Computed values

| Compound | Space group | Case | Theory | Remark | Result | experiment |
|---|---|---|---|---|---|---|
| β-tungsten disilicide | - | - | HSE06 hybrid DFT | - | computed largest spacing between adjacent energy levels near the Fermi level 0.470 eV; computed HOMO-LUMO gap 0.470 eV | WSi2 (hexagonal, P6222): band gap = 0.4 eV (film, from temperature dependence of resistivity, resistivity versus temperature) |
| geikielite (MgTiO3) | R-3 | Ca substituting for Mg, 1 in 14 | PBEsol+DMFT | - | max. long-lived d moment (PM state) 0.024 μ_B; maximum equal-time d-shell moment 1.171 μ_B | - |
| Cd2ZnSe3 | - | (110) film, about 8 Å thick ({21-30} on the underlying hexagonal axes), with S for the outermost Se | HSE06 hybrid DFT | - | computed energy band gap 2.73 eV | - |
| CuAsSe<sub>2</sub> | - | slab model of the (100) surface, about 8 Å thick (on the ordered crystal's own axes), with Bi for the outermost As | DFT (PBEsol) | - | E<sub>vac</sub> − E<sub>CBM</sub> 4.05 eV | - |
| KHI<sub>2</sub> | I4/mcm | (100) slab, 7.9 Å film | HSE06 hybrid DFT | - | surface energy 0.02 J/m2 | - |
| In<sub>6</sub>Sn<sub>7</sub> | R-3m | (0001) slab, 10.1 Å film | WC | doubtful: it includes the strain energy of another functional's geometry | surface energy 0.50 J/m2 | - |
| InSnSe<sub>3</sub> | - | point defect Sn<sub>Se</sub><sup>0</sup> in a sheet, 30-atom cell, from the pure elements | PET-OMAD-S (machine-learned potential) | - | defect formation enthalpy ΔH<sub>f</sub> 0.45 eV | - |
| BaAgBi | P4/nmm | - | r2SCAN meta-GGA | - | lattice constant a 5.075 Å; c-axis lattice parameter 7.744 Å; ρ 7.564 g/cc; nearest-neighbor distance averaged over all atoms 3.178 Å; separation of the closest pair of atoms 3.051 Å | - |